First-principles data

PET-MAD-S 1.6 (machine-learned potential) predicts that SnGeO4 [Cmmm] ([001] axis strained uniaxially by +1.5%) has a frequency of the lowest Γ-point optical mode (negative values denote imaginary frequencies) of 143.1 cm⁻¹.
MACE-MPA-0 (machine-learned potential) gives V3InN4 [Pm-3m] (remark: not the ground state) a frequency of the lowest Γ-point optical mode (negative values denote imaginary frequencies) of -163.6 cm⁻¹.
DFT (PBEsol) gives MgZnO2 [P-4m2] (under +5.4% shear between [110] and [001]) a frequency of the lowest Γ-point optical mode (negative values denote imaginary frequencies) of 111.3 cm⁻¹.
PET-MAD-S 1.6 (machine-learned potential) predicts that ScBAlN3 [P3m1] has a frequency of the lowest Γ-point optical mode (negative values denote imaginary frequencies) of -556.0 cm⁻¹.
PET-MAD-S 1.6+D3(BJ) (machine-learned potential) predicts that GeSSe [P3m1] has a frequency of the lowest Γ-point optical mode (negative values denote imaginary frequencies) of 137.8 cm⁻¹.
MACE-MPA-0 (machine-learned potential) predicts that Sr2AlNbO6 [P4/mmm] has a frequency of the lowest Γ-point optical mode (negative values denote imaginary frequencies) of 55.89 cm⁻¹.
GFN1-xTB (tight binding) gives fluorite-type CoSi2 [Fm-3m] (-2% biaxial strain in the (001) plane) a frequency of the lowest Γ-point optical mode (negative values denote imaginary frequencies) of 281.2 cm⁻¹.
MACE-MPA-0 (machine-learned potential) predicts that GdGa2AlO6 [R3] has a frequency of the lowest Γ-point optical mode (negative values denote imaginary frequencies) of 125.8 cm⁻¹.
DFT (PBE) predicts that Sr2TlAsI2 [P-6m2] (+2.25% biaxial strain in the (0001) plane) has a frequency of the lowest Γ-point optical mode (negative values denote imaginary frequencies) of 29.57 cm⁻¹.
PET-OMAD-S (machine-learned potential) gives MoRh [R-3m] (+2% (0001) biaxial strain, out-of-plane dimension fixed) a frequency of the lowest Γ-point optical mode (negative values denote imaginary frequencies) of 109.3 cm⁻¹.
DFT (PBEsol) gives antimony [I41/amd] a frequency of the lowest Γ-point optical mode (negative values denote imaginary frequencies) of 59.54 cm⁻¹.
PET-OMat-S (machine-learned potential) gives SnZnSeTe [Pm] a frequency of the lowest Γ-point optical mode (negative values denote imaginary frequencies) of 37.10 cm⁻¹.
DFT (PBE) gives NbTiSi2 [P-6m2] a frequency of the lowest Γ-point optical mode (negative values denote imaginary frequencies) of 145.3 cm⁻¹.
GFN1-xTB (tight binding) predicts that 2H-tungsten diselenide ([11-20] axis strained uniaxially by +3%) has a frequency of the lowest Γ-point optical mode (negative values denote imaginary frequencies) of 21.01 cm⁻¹.
PBE+D3(BJ) gives CuSe [P4/nmm] (-0.75% uniaxial strain along [100]) a frequency of the lowest Γ-point optical mode (negative values denote imaginary frequencies) of 112.7 cm⁻¹.
PET-OMAD-S (machine-learned potential) gives InZn4As3 [P4/mmm] a frequency of the lowest Γ-point optical mode (negative values denote imaginary frequencies) of 12.05 cm⁻¹.
MACE-MPA-0 (machine-learned potential) predicts that zinc-blende gallium(III) arsenide [F-43m] (uniaxially strained by +2% along [111], zero transverse strain) has a frequency of the lowest Γ-point optical mode (negative values denote imaginary frequencies) of 238.4 cm⁻¹.
PBE+D3(BJ) predicts that HfSSe [P2/m] has a frequency of the lowest Γ-point optical mode (negative values denote imaginary frequencies) of 58.28 cm⁻¹.
MACE-MPA-0 (machine-learned potential) gives Ce2TaPO8 [Cm] a frequency of the lowest Γ-point optical mode (negative values denote imaginary frequencies) of -471.7 cm⁻¹.
DFT (PBEsol) gives ScNbS4 [I-4] a frequency of the lowest Γ-point optical mode (negative values denote imaginary frequencies) of 64.91 cm⁻¹.
PBE+D3(BJ) predicts that HfNI [R-3m] has a frequency of the lowest Γ-point optical mode (negative values denote imaginary frequencies) of 63.66 cm⁻¹.
PET-MAD-S 1.6 (machine-learned potential) predicts that Al3As2Sb [P3m1] has a frequency of the lowest Γ-point optical mode (negative values denote imaginary frequencies) of 55.66 cm⁻¹.
DFT (PBE) predicts that Ba2ZrSnO6 [Fm-3m] has a frequency of the lowest Γ-point optical mode (negative values denote imaginary frequencies) of 68.11 cm⁻¹, an average ε_∞ of 4.633, a direction-averaged n(0) of 2.152 and a birefringence Δn (n_e − n_o) of 0.000.
r2SCAN meta-GGA gives B2 TiRu (+1.6% isotropic strain within the (110) plane) a frequency of the lowest Γ-point optical mode (negative values denote imaginary frequencies) of 211.1 cm⁻¹.
PBE+D3(BJ) predicts that LiCuBr2 [P-4m2] (-1.5% isotropic strain within the (001) plane) has a frequency of the lowest Γ-point optical mode (negative values denote imaginary frequencies) of 80.94 cm⁻¹, an average ε_∞ of 4.047 and a direction-averaged n(0) of 2.012.
GFN1-xTB (tight binding) gives Ti4C3N [Pm-3m] (+3% uniaxial strain along [001], other dimensions held) a frequency of the lowest Γ-point optical mode (negative values denote imaginary frequencies) of 195.0 cm⁻¹.
DFT (PBEsol) gives B3PAsSb [Cm] a frequency of the lowest Γ-point optical mode (negative values denote imaginary frequencies) of 146.3 cm⁻¹.
MACE-MPA-0+D3(BJ) (machine-learned potential) predicts that AsSb3SeTe5 [Cm] has a frequency of the lowest Γ-point optical mode (negative values denote imaginary frequencies) of -55.01 cm⁻¹.
PET-OMAD-S (machine-learned potential) gives Li2MgBi [P4/mmm] a frequency of the lowest Γ-point optical mode (negative values denote imaginary frequencies) of 115.5 cm⁻¹.
DFT (PBEsol) predicts that AlNO4 [I-4] has a frequency of the lowest Γ-point optical mode (negative values denote imaginary frequencies) of 177.4 cm⁻¹, an average ε_∞ of 2.742, a direction-averaged n(0) of 1.656 and a birefringence Δn (n_e − n_o) of -0.006.
PET-MAD-S 1.6+D3(BJ) (machine-learned potential) predicts that Sb2STe2 [R3m] has a frequency of the lowest Γ-point optical mode (negative values denote imaginary frequencies) of 53.97 cm⁻¹.
DFT (PBEsol) predicts that magnesium phosphide [P-3m1] (+1% (0001) biaxial strain, out-of-plane dimension fixed) has a frequency of the lowest Γ-point optical mode (negative values denote imaginary frequencies) of 151.2 cm⁻¹, an average ε_∞ of 9.379 and a direction-averaged n(0) of 3.063.